DFT-HSE06 gives Ca on Hf's site next to interstitial Cu in monoclinic HfO2 (space group P21/c) a pair binding energy for E$_{F}$ at midgap (isolated defects minus complex) of 0.96 eV and a pair binding energy for E$_{F}$ at the CBM (isolated defects minus complex) of 0.11 eV.

DFT-HSE06 predicts that the ($\mathrm{Ca_{Al}}$ + $\mathrm{Ga_{Al}}$) complex in alpha-aluminium oxide (space group R$\bar{3}$c) has a pair binding energy for E$_{F}$ at the VBM (isolated defects minus complex) of -0.04 eV, a pair binding energy for E$_{F}$ at midgap (isolated defects minus complex) of 0.02 eV and a pair binding energy for neutral pair from neutral constituents (isolated defects minus complex) of 0.07 eV.